First-principles data

W-Cu compound WCu in Pm-3m
functional: GGA-PBEsol
mean density of states in a window of roughly ±0.2 eV centred on EF: 1.073 states/eV per atom
average Fermi velocity: 3.991 10⁵ m/s

GaSe (gallium(II) selenide) in P63/mmc, ε_biax = +3% in the (11-20) plane
functional: GGA-PBE
mean density of states in a window of roughly ±0.2 eV centred on EF: 0.315 states/eV per atom
total energy per atom referenced to zero strain: 13.84 meV per atom
⟨σ∥⟩ (tension positive): 3.465 GPa

HfTiMo2C4 in C2/m, -3% uniaxial strain along [010], other dimensions held
functional: vdW-DF2
mean density of states in a window of roughly ±0.2 eV centred on EF: 0.285 states/eV per atom

Fe-Co-Pd compound Fe2CoPd in P4/mmm
functional: GGA-PBE
mean density of states in a window of roughly ±0.2 eV centred on EF: 0.944 states/eV per atom
average Fermi velocity: 3.671 10⁵ m/s
spin polarization P close to the Fermi level: -64.46 %
largest local magnetic moment (spin contribution): 2.742 μB

InSb (indium(III) antimonide) in Pmmn, ε_[100] = -0.75%, uniaxial
functional: GGA-PBE
mean density of states in a window of roughly ±0.2 eV centred on EF: 0.424 states/eV per atom
average Fermi velocity: 10.18 10⁵ m/s

Sc-Hf-Cu compound ScHfCu2 in P4/mmm
functional: GGA-PBE
mean density of states in a window of roughly ±0.2 eV centred on EF: 1.145 states/eV per atom

CaCu5-type SrCu5, ε_biax = +1.5% in the (0001) plane
functional: AM05
mean density of states in a window of roughly ±0.2 eV centred on EF: 0.466 states/eV per atom
total energy per atom referenced to zero strain: 2.660 meV per atom
⟨σ∥⟩ (tension positive): 1.969 GPa

silver copper tin antimonide Ag3Cu3SnSb in Pmm2
functional: GGA-PBEsol
mean density of states in a window of roughly ±0.2 eV centred on EF: 0.216 states/eV per atom